DFT results

Calculations on S_O in c-In₂O₃ (charge +1, spin 1/2, about C1 symmetry, nucleus: In with 5 O at 2.09 to 2.22 Å and 1 S at 2.81 Å, 2.81 Å from the atom with the most spin) with PBEsol on HSE06 geometries (remark: this charge is never the stable one) yield an e²Qq/h of ¹¹⁵In of -122 MHz and a Voronoi atomic spin population ρ of 0.020 electrons.
With HSE06, we obtain for the (Zn_Ga + Zn_Ga) complex in InGaZnO₄ [P2/m] (Ga and Zn ordered in rows, charge +1, spin 3/2, about Cs symmetry, nucleus: In with 6 O at 2.16 to 2.23 Å, 3.14 Å from the atom with the most spin) an e²Qq/h of ¹¹⁵In of 188 MHz, a quadrupole asymmetry parameter of 0.44, a Voronoi atomic spin population ρ of -0.003 electrons, a s-orbital spin population in the atom's PAW sphere of -0.001 electrons and a p-orbital spin population in the atom's PAW sphere of -0.002 electrons.